DFT results

PBEsol predicts that lithium niobate-type ZnGeO3 (+2% biaxial strain in (0001), no Poisson relaxation) has a harmonic average of the effective mass of holes over crystal directions of 3.036 m0, a strain-induced change in total energy of 12.02 meV per atom and an average in-plane normal stress (+ tensile, − compressive) of 10.08 GPa.
PBEsol gives rhombohedral TaScK4Cl12 (No. 166) a harmonic average of the effective mass of holes over crystal directions of 2.056 m0.